DFT results

Nb2PS (space group Imm2) by DFT (r2SCAN) => shear modulus 122 GPa, Young's modulus 302 GPa
La₂MoN₃ (space group Immm, orthorhombic) by DFT (r2SCAN) => net moment 0.00 μB per atom